{"formula": "Ba2Al", "sg": "I4/mmm", "case": "neutral Al vacancy, 27-atom cell", "xc": "WC+SOC", "density of states within about 0.4 eV of the Fermi energy [states/eV per atom]": 1.012}
{"formula": "Mo2S2SeTe", "sg": "C2/m", "case": "sheet, 3 layers", "xc": "optB86b-vdW", "remark": "doubtful", "conduction band minimum below the vacuum level [eV]": 3.97}
{"formula": "Zn₂SiF₈", "sg": "#12", "case": "(001) slab, 8.5 Å film", "xc": "DFT-HSE06", "IP [eV]": 10.14}
{"formula": "FeCo3Ge", "sg": "Cmcm", "case": "(001) surface, 4.0 Å film", "xc": "DFT-HSE06", "computed E_gap [eV]": 0.00}
{"formula": "CuY₂Te", "sg": "#63", "xc": "WC", "remark": "doubtful: it includes the strain energy of another functional's geometry", "E_f [eV per atom]": -0.78}
{"formula": "Zn₃La₂Ba", "sg": "#123", "xc": "PET-OMAD-S (machine-learned potential)", "remark": "doubtful: it relaxed to a cell whose proportions differ from the given one's by over 8%", "cell volume per atom [Å³ per atom]": 26.9}
{"formula": "Zn₄CdS₂Se₃", "sg": "#44", "xc": "r2SCAN+D3(BJ)-ATM", "remark": "doubtful: it includes the strain energy of another functional's geometry", "E_f [eV per atom]": -0.87}
{"formula": "Mg4Ag5Bi", "sg": "P4/mmm", "case": "(110) surface, 4.8 Å film", "xc": "DFT-HSE06", "computed E_gap [eV]": 0.00}
{"formula": "alpha-arsenic telluride", "case": "substitutional Re impurity at the Te site (site 1 of 3), 1 in 18", "xc": "MS1", "remark": "doubtful: it includes the strain energy of another functional's geometry", "energy of substitution [eV]": 2.63}
{"formula": "Al₂Pt₂FeMnTi₂", "sg": "#115", "case": "neutral antisite Ti on the Fe sublattice, 32-atom cell", "xc": "DFT-r2SCAN", "density of states within about 0.4 eV of the Fermi energy [states/eV per atom]": 0.671, "spin polarisation in the vicinity of the Fermi level [%]": -15.72, "total magnetic moment per cell [μ_B]": 17.88, "maximum site-projected spin moment [μ_B]": 3.077}
{"formula": "PtCo₄Ir₃", "sg": "#99", "case": "(110) slab, 5.6 Å film", "xc": "DFT-PBEsol", "E_surf [J/m^2]": 2.95}
{"formula": "AlAg₂", "sg": "#189", "xc": "r2SCAN+SOC", "density of states within about 0.4 eV of the Fermi energy [states/eV per atom]": 0.253}
{"formula": "Rb3RhH6", "sg": "Fm-3m", "xc": "MS0", "E_f [eV per atom]": -0.42}
{"formula": "Ge₂AlTaO₆", "sg": "#146", "case": "free-standing 2D crystal, 1 layer", "xc": "mTASK", "conduction band minimum below the vacuum level [eV]": 2.49}
{"formula": "GaIn₃As₂SbP", "sg": "#5", "xc": "MACE-MPA-0 (machine-learned potential)", "B0 [GPa]": 52}
{"formula": "W₂Ta", "sg": "#194", "xc": "DFT-r2SCAN", "E_f [eV per atom]": 0.09}
{"formula": "Zr4CuAu3AlGa3", "sg": "R3m", "xc": "DFT-PBEsol", "cell volume per atom [Å³ per atom]": 19.5}
{"formula": "strontium pyrotantalate", "sg": "#12", "case": "substitutional N impurity at the O site (3-fold site), 1 in 21", "xc": "DFT-PBEsol", "computed largest energy gap near the Fermi level [eV]": 3.120, "computed HOMO-LUMO gap [eV]": 0.392, "observed": "undoped Sr2Ta2O7 (Cmcm): band gap 4.5 eV"}
{"formula": "Y2RhPt5", "sg": "Pbam", "case": "neutral Rh vacancy, 32-atom cell", "xc": "DFT-r2SCAN", "average outward relaxation of the first-neighbor shell around the defect [angstrom]": -0.015, "maximum change in position of a host atom [angstrom]": 0.145}
{"formula": "lithium borocarbide", "sg": "#194", "case": "(112̄0) slab, 4.1 Å film", "xc": "vdW-DF-cx", "remark": "doubtful: it includes the strain energy of another functional's geometry", "E_surf [J/m^2]": 3.26}
{"formula": "SrTeF6", "sg": "C2/m", "xc": "r2SCAN+D3(BJ)+SOC", "E_f [eV per atom]": -2.88}
{"formula": "CaAl2Si2-type Mg₂BaAs₂", "sg": "#164", "case": "(112̄0) slab, 11.2 Å film", "xc": "r2SCAN+rVV10", "computed E_gap [eV]": 1.39}
{"formula": "In₁₁PdLa₃", "sg": "#123", "case": "neutral In vacancy (site 3 of 4), 30-atom cell", "xc": "DFT-PBEsol", "density of states within about 0.4 eV of the Fermi energy [states/eV per atom]": 0.463}
{"formula": "Pt₃Ru", "sg": "#123", "case": "(110) slab, 5.8 Å film", "xc": "DFT-PBEsol", "remark": "doubtful", "density of states within about 0.2 eV of the Fermi energy [states/eV per atom]": 1.256}